Crystal, Space group, System, Functional, Remark, Result
Al₂Ti, Cmmm, "native Ti interstitial, with the a axis shorter than b", RPBE, the same calculation in r2SCAN missed its lab check on diffusion in compounds; a lower path may exist, "energy barrier for migration in the a direction, Em 1.19 eV; total activation enthalpy of diffusion along [100], ΔHf + ΔHm, at stoichiometry and 300 °C 5.02 eV; migration energy along the b axis 2.16 eV; b-axis diffusion activation energy, E_f + Em, stoichiometric crystal at 300 °C 6.00 eV; migration barrier along the b axis relative to the lowest metastable state on the path 1.01 eV"
NiAl, Pm3̄m, "vacancy-mediated migration of In, on Al's site, paired with a vacancy of Al", optB86b-vdW on r2SCAN geometries, not checked against measurements; an upper bound; activation energies built on it missed their lab check, "migration barrier in all three dimensions 1.99 eV; highest saddle-point energy for solute jumps, relative to the most stable solute–vacancy pair 1.52 eV"
LiAl, Fd3̄m, Al on Li's site paired with one Li vacancy, RPBE, the same calculation in r2SCAN missed its lab check on diffusion in compounds, activation barrier for hopping 0.15 eV
atomic silicon adsorbed on the Si-terminated (021) surface of TiSi₂ in the C49 structure, -, ideal cut, DFT (PBEsol), "the same calculation in r2SCAN missed its lab check on pure metals' adatoms; another, rearranged cut of this plane is lower; this ideal face wouldn't be stable in equilibrium", migration energy along [100] 0.24 eV; migration energy in the [100] direction referenced to the lowest metastable state on the path 0.12 eV
beta-Ga₂O₃, -, "diffusion of the Sn_Ga-V_Ga complex, path: the lowest for long-range travel along one line, charge -2", DFT (PBEsol), depends on the cell's size; not checked against measurements, "activation barrier for hopping 2.83 eV; activation volume for migration (positive when the barrier increases with pressure) 1.4 Å3; dE_m/dε for in-plane biaxial strain, (001) plane (ε > 0 in tension) 81 meV/%; change in migration barrier per unit tensile strain, uniaxial stress along [100] 96 meV/%"
ferroelectric orthorhombic HfO₂, -, "diffusion of interstitial B, path: the lowest for long-range travel along one line, charge +3", DFT (PBEsol), not checked against measurements, activation barrier for hopping 0.65 eV
Al₃Ti, I4/mmm, "Al-Ti divacancy, D022 structure", RPBE, the same calculation in r2SCAN missed its lab check on diffusion in compounds; a lower path may exist, "migration energy Em (∥ c) 2.09 eV; activation energy for diffusion along c (formation + migration), stoichiometric crystal at 300 °C 5.17 eV"
V2N, P-31m, "Al migration by the vacancy mechanism, on V's site, paired with a vacancy of V", optB86b-vdW on r2SCAN geometries, not checked against measurements; activation energies built on it missed their lab check, "migration barrier within the (001) plane 2.60 eV; upper bound on the barrier to 3D long-range migration, Em 2.75 eV; highest saddle-point energy for solute jumps, relative to the most stable solute–vacancy pair 1.23 eV"
ZrN, Fm3̄m, diffusion of interstitial Mn, PBEsol on r2SCAN geometries, not checked against measurements, "migration barrier in all three dimensions 0.47 eV; transition-state solution energy of Mn, highest saddle, vs. elemental bulk Mn 7.11 eV"
Ti₅Si₃, P6₃/mcm, "vacancy-mediated migration of Ta, on Ti's site, paired with a vacancy of Ti", DFT (r2SCAN), not checked against measurements; activation energies built on it missed their lab check, "migration energy along [001] 3.22 eV; upper bound on the barrier to 3D long-range migration, Em 4.03 eV; highest saddle-point energy for solute jumps, relative to the most stable solute–vacancy pair 2.28 eV"
diffusion of the Si self-interstitial along the coincidence interface of Si-terminated CoSi2(111) with N-terminated wurtzite AlN(000-1), -, "matched at 9:13 surface cells, rotated by 13.9°, AlN strained by 0.7% and 0.7%", RPBE, the same calculation in r2SCAN missed its lab check; an idealized interface, migration energy along [1̄01] 1.38 eV; migration energy along [12̄1] 1.38 eV
hexagonal La2O3, P-3m1, "F migration by the vacancy mechanism, path: the lowest for long-range travel within one plane, on O's site, paired with a vacancy of O, charge +3", DFT (r2SCAN), the pair may not be bound; not checked against measurements, activation barrier for hopping 0.67 eV
fcc Rh, -, "diffusion of interstitial C, path: the lowest for long-range travel", RPBE, -, activation barrier for hopping 1.56 eV
Zr₄Al₃, P6/mmm, Al vacancy, DFT (PBEsol), the same calculation in r2SCAN missed its lab check on diffusion in compounds; a lower path may exist, "migration energy Em (∥ c) 6.29 eV; activation energy for diffusion along c (formation + migration), stoichiometric crystal at 300 °C 8.34 eV"
diffusion of the Al interstitial or interstitialcy along the Σ5 (310)[001] symmetric tilt grain boundary in diamond-cubic Si, -, charge +1, DFT (PBEsol), not checked against measurements; no finite-size charge correction, migration energy along [001] 0.47 eV
Si2N2O, Cmc21, "Ru migration by the interstitial mechanism, path: the lowest for long-range travel along one line, charge +1", DFT (r2SCAN), not checked against measurements, activation barrier for hopping 0.61 eV
NiSi₂, Fm3̄m, "diffusion of the Ge_Si-V_Si complex, path: the lowest for long-range travel", DFT (PBEsol), not checked against measurements, "activation barrier for hopping 1.28 eV; activation volume for migration (positive when the barrier increases with pressure) 2.4 Å3; lowest slope of migration energy vs. tensile biaxial strain in the (001) plane among hop orientations -33 meV/%; maximum ∂Em/∂ε_biax over orientations, (001) plane, tensile strain positive 8 meV/%; (∂Em/∂ε)_min over orientations, uniaxial stress along [100], tension positive -17 meV/%; maximum strain derivative of the migration barrier over orientations, uniaxial stress along [100] (tensile strain positive) 7 meV/%"
RuTi, Pm3̄m, "vacancy-mediated migration of W, on Ru's site, paired with a vacancy of Ru", DFT (r2SCAN), not checked against measurements; an upper bound; activation energies built on it missed their lab check, "migration barrier in all three dimensions 4.23 eV; highest saddle-point energy for solute jumps, relative to the most stable solute–vacancy pair 3.77 eV"
C, Fd3̄m, "diffusion of interstitial Zr, path: the lowest for long-range travel, charge 0", DFT (PBEsol), depends on the cell's size, activation barrier for hopping 2.92 eV
the Al adatom on Al/Rh-terminated CsCl-type RhAl(211), -, ideal cut, DFT (r2SCAN), this method missed its lab check on pure metals' adatoms; this ideal face wouldn't be stable in equilibrium, migration energy along [011̄] 1.40 eV; hopping barrier across [011̄] 1.46 eV
diffusion of the Mo self-interstitial in bulk tetragonal MoSi2, -, -, r2SCAN+rVV10, the same calculation in r2SCAN missed its lab check, barrier to migration 1.38 eV
W₂C, P3̄1m, "vacancy-mediated migration of Al, on W's site, paired with a vacancy of W", DFT (r2SCAN), not checked against measurements; activation energies built on it missed their lab check, "migration energy along [001] 2.73 eV; upper bound on the barrier to 3D long-range migration, Em 3.17 eV; highest saddle-point energy for solute jumps, relative to the most stable solute–vacancy pair 1.06 eV"
wurtzite GaN, -, "diffusion of interstitial Ni, path: the lowest for long-range travel within one plane, charge 0", DFT (r2SCAN), not checked against measurements, "activation barrier for hopping 0.94 eV; activation volume for migration (positive when the barrier increases with pressure) 0.4 Å3; dE_m/dε for in-plane biaxial strain, (001) plane (ε > 0 in tension) 49 meV/%; (∂Em/∂ε)_min over orientations, uniaxial stress along [100], tension positive -4 meV/%; maximum strain derivative of the migration barrier over orientations, uniaxial stress along [100] (tensile strain positive) 29 meV/%"
the Al vacancy on Al/Ru-terminated Os2Al3-type Ru2Al3(103), -, "ideal cut, lowest-energy termination", RPBE, the same calculation in r2SCAN missed its lab check on pure metals' adatoms; uses lower magnetic states in which it wasn't relaxed, "migration energy along [010] 0.70 eV; activation energy Q for [010] diffusion, formation plus migration, at exact stoichiometry and 300 °C 1.50 eV"
Cu adatom on Al/Cu-terminated θ-CuAl2(101), -, top atoms shifted to the lowest form found in the cut's own cell, DFT (PBEsol), the same calculation in r2SCAN missed its lab check on pure metals' adatoms; its lowest form is Cu on Al's site plus Al adatom; a lower path may exist; this form of the face wouldn't be stable in equilibrium; the path runs obliquely to this direction, "migration energy along [1̄1̄1] 1.08 eV; activation energy Q for [1̄1̄1] diffusion, formation plus migration, at exact stoichiometry and 300 °C 1.27 eV; migration energy in the [1̄1̄1] direction referenced to the lowest metastable state on the path 0.76 eV; hopping barrier across [1̄1̄1] 1.08 eV; total activation energy of diffusion (E_form + E_mig), direction perpendicular to [1̄1̄1], stoichiometric crystal at 300 °C 1.27 eV; migration barrier across [1̄1̄1] relative to the lowest metastable state on the path 0.76 eV"
ZrB₂, P6/mmm, "vacancy-mediated migration of Al, on Zr's site, paired with a vacancy of Zr", HSE06 on r2SCAN geometries, not checked against measurements; a hybrid on so coarse a k-mesh is unreliable in a metal; activation energies built on it missed their lab check, migration barrier within the (001) plane 5.03 eV
TiAlN₂, I4₁/amd, "diffusion of the Mn_N-V_N complex, an ordered alloy", DFT (r2SCAN), not checked against measurements; a lower path may be missing; activation energies built on it missed their lab check, "migration barrier in all three dimensions 3.35 eV; highest saddle-point energy for solute jumps, relative to the most stable solute–vacancy pair 3.35 eV"
Al₃Sc, Pm3̄m, "vacancy-mediated migration of Co, on Al's site, paired with a vacancy of Al", RPBE on r2SCAN geometries, not checked against measurements; activation energies built on it missed their lab check, "migration barrier in all three dimensions 1.29 eV; highest saddle-point energy for solute jumps, relative to the most stable solute–vacancy pair 1.29 eV"
Re₂Al, I4/mmm, native Re interstitial, DFT (r2SCAN), this method missed its lab check on diffusion in compounds; a lower path may exist, "Em in the basal plane 0.93 eV; activation enthalpy of diffusion perpendicular to c, ΔHf + ΔHm, at stoichiometry and 300 °C 9.12 eV; migration energy in the basal plane, referenced to the lowest-energy metastable state on the migration path 0.29 eV; migration energy Em (∥ c) 0.94 eV; activation energy for diffusion along c (formation + migration), stoichiometric crystal at 300 °C 9.13 eV"
Al adatom on Al/Mo-terminated A15 Mo3Al(100), -, "ideal cut, lowest-energy termination", DFT (r2SCAN), this method missed its lab check on pure metals' adatoms; may include the magnetism of the slab's underside; uses lower magnetic states in which it wasn't relaxed; this ideal face wouldn't be stable in equilibrium, migration energy along the slower of two perpendicular surface directions 1.33 eV; activation barrier for surface hopping along the faster of two axes at right angles 1.22 eV
ordered Hf₀.₅Zr₀.₅O₂, Pc, "diffusion of interstitial Ca, an ordered alloy, path: the lowest for long-range travel along one line, charge +2", DFT (r2SCAN), depends on the cell's size; not checked against measurements, activation barrier for hopping 2.24 eV
Ti, P63/mmc, "Co migration by the vacancy mechanism, on Ti's site, paired with a vacancy of Ti", RPBE on r2SCAN geometries, not checked against measurements; a lower path may be missing, "migration barrier within the (001) plane 0.70 eV; upper bound on the barrier to 3D long-range migration, Em 0.71 eV; highest saddle-point energy for solute jumps, relative to the most stable solute–vacancy pair 0.70 eV"